According to DFT (PBE), TiNbN2 in No. 123 has a unit-cell parameter a of 3.077 Å, a unit-cell parameter c of 4.325 Å, a density ρ of 6.844 g/cc, a mean distance to the closest neighbouring atom of 2.162 Å, a d_min(Nb–first shell) of 2.162 Å and a longest Nb–neighbour distance in the first coordination sphere of 2.176 Å.
According to DFT (PBE), Ga6AlP2As5 in No. 8 (+1% [100] uniaxial strain) has a unit-cell parameter a of 17.65 Å, a b of 4.006 Å, a unit-cell parameter c of 9.823 Å, a density ρ of 4.559 g/cc, a mean distance to the closest neighbouring atom of 2.438 Å and a d_min(Al–first shell) of 2.394 Å.
According to PBE+D3(BJ), Al2B4N5As in No. 156 has a unit-cell parameter a of 2.591 Å, a unit-cell parameter c of 21.95 Å, a density ρ of 3.150 g/cc and a mean distance to the closest neighbouring atom of 1.684 Å.
According to DFT (PBEsol), La2TiFeO6 in No. 148 has a unit-cell parameter a of 5.599 Å, a unit-cell parameter c of 13.25 Å, a density ρ of 6.613 g/cc, a mean distance to the closest neighbouring atom of 2.052 Å, a d_min(Ti–first shell) of 1.957 Å and a longest Ti–neighbour distance in the first coordination sphere of 1.957 Å.
At the DFT (PBE) level, Zr2Nb6C3N5 in P3m1 shows a unit-cell parameter a of 3.072 Å, a unit-cell parameter c of 22.94 Å, a density ρ of 7.492 g/cc, a mean distance to the closest neighbouring atom of 2.266 Å, a d_min(Nb–first shell) of 2.238 Å and a longest Nb–neighbour distance in the first coordination sphere of 2.299 Å.
According to DFT (PBEsol), Ca3Zn4As4 in No. 71 (pressure: 5 GPa) has a unit-cell parameter a of 3.906 Å, a b of 8.010 Å, a unit-cell parameter c of 13.09 Å, a density ρ of 5.524 g/cc, a mean distance to the closest neighbouring atom of 2.601 Å and a d_min(As–first shell) of 2.447 Å.
At the PBE+U level, RbPdNiF5 in No. 74 shows a unit-cell parameter a of 6.331 Å, a b of 7.502 Å and a unit-cell parameter c of 10.69 Å.
At the DFT (PBEsol) level, Co2Pt3Ni in C2/m (-0.5% biaxial strain in the (001) plane) shows a unit-cell parameter a of 13.64 Å, a b of 2.654 Å, a unit-cell parameter c of 4.512 Å, a density ρ of 16.24 g/cc, a mean distance to the closest neighbouring atom of 2.577 Å and a d_min(Co–first shell) of 2.553 Å.
At the r2SCAN meta-GGA level, MgZn3O4 in Cc (-2% biaxial strain in the (001) plane) shows a unit-cell parameter a of 10.17 Å, a b of 6.360 Å, a unit-cell parameter c of 5.757 Å, a density ρ of 5.074 g/cc, a mean distance to the closest neighbouring atom of 1.958 Å and a d_min(O–first shell) of 1.950 Å.
At the DFT (PBE) level, Hf4Zr2C3N3 in No. 8 (-1.2% (010) biaxial strain) shows a unit-cell parameter a of 16.77 Å, a b of 3.291 Å, a unit-cell parameter c of 5.596 Å, a density ρ of 11.11 g/cc, a mean distance to the closest neighbouring atom of 2.261 Å and a d_min(Zr–first shell) of 2.269 Å.
At the DFT (PBE) level, AgAlO2 in No. 160 (pressure: 1.5 GPa) shows a unit-cell parameter a of 2.887 Å, a unit-cell parameter c of 18.33 Å, a density ρ of 6.280 g/cc, a mean distance to the closest neighbouring atom of 1.991 Å, a d_min(Al–first shell) of 1.916 Å and a longest Al–neighbour distance in the first coordination sphere of 1.952 Å.
According to DFT (PBE), SrAl2TiO6 in No. 44 (pressure: 3 GPa) has a unit-cell parameter a of 5.391 Å, a b of 7.401 Å, a unit-cell parameter c of 5.125 Å, a density ρ of 4.636 g/cc, a mean distance to the closest neighbouring atom of 1.921 Å and an average nearest-neighbor distance at the 5-coordinate Ti site of 1.992 Å.
At the r2SCAN meta-GGA level, In3Al3N5P in P3m1 (+2.4% biaxial strain in the (0001) plane) shows a unit-cell parameter a of 3.462 Å, a unit-cell parameter c of 16.88 Å, a density ρ of 4.990 g/cc, a mean distance to the closest neighbouring atom of 2.017 Å, a d_min(P–first shell) of 2.418 Å and a longest P–neighbour distance in the first coordination sphere of 2.556 Å.
At the rev-vdW-DF2 level, Ge2BiSbS5 in No. 160 shows a unit-cell parameter a of 3.867 Å, a unit-cell parameter c of 48.93 Å, a density ρ of 5.004 g/cc, a mean distance to the closest neighbouring atom of 2.644 Å, a d_min(Bi–first shell) of 2.703 Å and a longest Bi–neighbour distance in the first coordination sphere of 3.002 Å.
According to DFT (PBE), BN in No. 216 has a unit-cell parameter a of 3.626 Å, a density ρ of 3.459 g/cc, a mean distance to the closest neighbouring atom of 1.570 Å, a d_min(N–first shell) of 1.570 Å and a longest N–neighbour distance in the first coordination sphere of 1.570 Å. In experiments on BN (F-43m), a = 3.62 Å (zincblende, 298 K) and the density is 3.48 g/cm³ (cubic, theoretical full density).
At the DFT (PBE) level, CaCeZr2O7 in Imma (+3% biaxial strain in the (100) plane) shows a unit-cell parameter a of 7.318 Å, a b of 7.828 Å, a unit-cell parameter c of 10.96 Å, a density ρ of 5.023 g/cc, a mean distance to the closest neighbouring atom of 2.163 Å and a d_min(Ce–first shell) of 2.279 Å.
According to DFT (PBEsol), Zr3Mo2AlN6 in No. 156 (+1.5% [0001] uniaxial strain) has a unit-cell parameter a of 2.953 Å, a unit-cell parameter c of 17.13 Å, a density ρ of 7.402 g/cc, a mean distance to the closest neighbouring atom of 2.186 Å, a d_min(N–first shell) of 2.030 Å and a longest N–neighbour distance in the first coordination sphere of 2.314 Å.
According to r2SCAN meta-GGA, MgInAlO4 in Imma has a unit-cell parameter a of 5.917 Å, a b of 6.127 Å, a unit-cell parameter c of 8.596 Å, a density ρ of 4.904 g/cc, a mean distance to the closest neighbouring atom of 1.973 Å and a d_min(Al–first shell) of 1.912 Å.
At the rev-vdW-DF2 level, AlBN2 in No. 156 (pressure: 4 GPa) shows a unit-cell parameter a of 2.771 Å, a unit-cell parameter c of 13.90 Å, a density ρ of 3.547 g/cc, a mean distance to the closest neighbouring atom of 1.663 Å, a d_min(Al–first shell) of 1.798 Å and a longest Al–neighbour distance in the first coordination sphere of 1.874 Å.
According to DFT (PBE), Mo3FeN4 in No. 10 (-1.5% [010] uniaxial strain) has a unit-cell parameter a of 4.968 Å, a b of 2.802 Å, a unit-cell parameter c of 5.604 Å, a density ρ of 8.509 g/cc, a mean distance to the closest neighbouring atom of 2.133 Å and a d_min(N–first shell) of 2.123 Å.
According to DFT (PBEsol), Te in No. 12 has a unit-cell parameter a of 7.528 Å, a b of 4.347 Å, a unit-cell parameter c of 5.726 Å, a density ρ of 6.784 g/cc, a mean distance to the closest neighbouring atom of 3.101 Å and a conventional-cell β of 90.05 deg. In experiments on Te (hexagonal-rhombohedral, P3121), the density is 6.24 g/cm³ (293 K).
According to DFT (PBE), Mn3Fe9Co4 in No. 47 (-0.75% [001] uniaxial strain) has a unit-cell parameter a of 5.682 Å, a b of 5.684 Å, a unit-cell parameter c of 5.636 Å, a density ρ of 8.238 g/cc, a mean distance to the closest neighbouring atom of 2.452 Å and a d_min(Co–first shell) of 2.454 Å.
According to DFT (PBEsol), CuZn4As3 in No. 187 has a unit-cell parameter a of 4.407 Å, a unit-cell parameter c of 8.316 Å, a density ρ of 6.529 g/cc and a mean distance to the closest neighbouring atom of 2.583 Å.
At the r2SCAN meta-GGA level, tetragonal SrRuO3 in No. 140 (+0.5% (110) biaxial strain) shows a unit-cell parameter a of 5.530 Å, a unit-cell parameter c of 8.027 Å, a density ρ of 6.404 g/cc, a mean distance to the closest neighbouring atom of 2.106 Å, a d_min(Ru–first shell) of 1.979 Å and a longest Ru–neighbour distance in the first coordination sphere of 2.007 Å. As measured, unstrained SrRuO3 (orthorhombic perovskite, Pnma) has a density of 6518 kg/m³.
According to DFT (PBE), a two-dimensional crystal of TaMoSe4 has a unit-cell parameter a of 3.406 Å, a b of 5.908 Å, a mean distance to the closest neighbouring atom of 2.570 Å and a z_max − z_min of the atomic positions of 3.353 Å.
At the DFT (PBE) level, Ag6AlSb in No. 25 (-1% [010] uniaxial strain) shows a unit-cell parameter a of 4.794 Å, a b of 5.980 Å, a unit-cell parameter c of 5.168 Å, a density ρ of 8.921 g/cc, a mean distance to the closest neighbouring atom of 2.892 Å and a d_min(Al–first shell) of 2.887 Å.
At the r²SCAN+rVV10 level, SnPd4Te5Se5 in No. 156 (-1.5% [1-100] uniaxial strain) shows a unit-cell parameter a of 3.906 Å, a unit-cell parameter c of 26.08 Å, a density ρ of 7.526 g/cc, a mean distance to the closest neighbouring atom of 2.663 Å, a d_min(Se–first shell) of 2.548 Å and a longest Se–neighbour distance in the first coordination sphere of 2.591 Å.
According to DFT (PBE), WTiC2 in No. 166 has a unit-cell parameter a of 3.069 Å, a unit-cell parameter c of 15.12 Å, a density ρ of 10.32 g/cc and a mean distance to the closest neighbouring atom of 2.172 Å.
At the DFT (PBEsol) level, LuScSi2O7 in No. 5 (-1.5% (001) biaxial strain) shows a unit-cell parameter a of 6.496 Å, a b of 8.488 Å, a unit-cell parameter c of 4.768 Å, a density ρ of 5.005 g/cc, a mean distance to the closest neighbouring atom of 1.720 Å and a d_min(Si–first shell) of 1.626 Å.
According to DFT-LDA, LiF has a unit-cell parameter a of 3.902 Å, a density ρ of 2.899 g/cc, a mean distance to the closest neighbouring atom of 1.951 Å and a closest interatomic contact involving lithium of 1.951 Å. Experiment gives it a = 4.025 Å (rock salt) and a density of 2.635 g/cm³ (298 K).
At the r2SCAN meta-GGA level, SnSb2Se2Te2 in R-3m shows a unit-cell parameter a of 4.257 Å, a unit-cell parameter c of 38.29 Å, a density ρ of 6.428 g/cc, a mean distance to the closest neighbouring atom of 2.970 Å, a d_min(Sb–first shell) of 2.996 Å and a longest Sb–neighbour distance in the first coordination sphere of 3.203 Å.
According to DFT (PBEsol), InAlO3 in No. 194 has a unit-cell parameter a of 3.254 Å, a unit-cell parameter c of 11.90 Å, a density ρ of 5.777 g/cc, a mean distance to the closest neighbouring atom of 1.940 Å, a d_min(O–first shell) of 1.879 Å and a longest O–neighbour distance in the first coordination sphere of 1.884 Å.